Computed values

rev-vdW-DF2 gives the CsCl-type RuSi(110) slab with one O-for-Ru substitution 4.2 Å below its Ru/Si-terminated surface (off-site relaxation of O) a height of O above the clean surface's top atoms of -4.89 Å, a displacement of O from the lattice site of 1.12 Å, a distance from O to the nearest Si of 1.77 Å, a distance from O to the nearest Ru of 2.17 Å, a Bader charge of O of -1.50 e and a largest displacement of a host atom of 0.20 Å.
rev-vdW-DF2 predicts that one O atom replacing one Al atom 2.3 Å under the Al-terminated (001) face of theta-phase CuAl₂ (off-site relaxation of O) (remark: metastable, as the impurity lies lower away from the site) has a height of O above the clean surface's top atoms of -3.73 Å, a displacement of O from the lattice site of 1.95 Å, a distance from O to the nearest Al of 1.81 Å, a Bader charge of O of -1.73 e and a largest displacement of a host atom of 0.42 Å.